PBEsol predicts that the neutral v_V defect (next to 5 Al, 4 Co and 5 V) in V2CoAl (space group I4/mmm) (32-atom supercell) has an average outward relaxation of the first-neighbor shell around the defect of -0.012 angstrom and a maximum host-atom displacement of 0.180 angstrom.

r²SCAN gives a neutral Se vacancy (site 1 of 2) in Cr4BiSe8 (space group R-3m) (26-atom cell) an average outward relaxation of the first-neighbor shell around the defect of 0.210 angstrom and a maximum host-atom displacement of 0.210 angstrom.

r²SCAN predicts that the neutral V_Cu defect in IrCu2Al4 (space group Cmmm) (28-atom supercell) has an average outward relaxation of the first-neighbor shell around the defect of -0.036 angstrom and a maximum host-atom displacement of 0.137 angstrom.

PBEsol gives a neutral Fe vacancy (4-fold site) in ZrFe6P4 (space group P-6m2) (33-atom cell) an average outward relaxation of the first-neighbor shell around the defect of -0.046 angstrom and a maximum host-atom displacement of 0.056 angstrom.

r²SCAN predicts that a neutral Nb vacancy (site 1 of 4) in TaNb7N5 (space group Amm2) (26-atom cell) has an average outward relaxation of the first-neighbor shell around the defect of -0.040 angstrom and a maximum host-atom displacement of 0.141 angstrom.

r²SCAN gives the neutral V_Mg defect (next to 1 Ag, 4 Au, 6 Mg and 3 Rh) in Mg4RhAu2Ag (space group R-3m) (32-atom supercell) an average outward relaxation of the first-neighbor shell around the defect of -0.200 angstrom and a maximum host-atom displacement of 2.615 angstrom.

r²SCAN predicts that a neutral O vacancy (6-fold site) in Ba2CuWO6 (space group I4/mmm) (30-atom cell) has an average outward relaxation of the first-neighbor shell around the defect of 0.042 angstrom and a maximum host-atom displacement of 0.399 angstrom.

r²SCAN predicts that the neutral Co_Sn defect (11-fold site) in Co5Ga3Sn2 (space group P21/m) (40-atom supercell) has an average outward relaxation of the first-neighbor shell around the defect of -0.138 angstrom and a maximum host-atom displacement of 0.262 angstrom.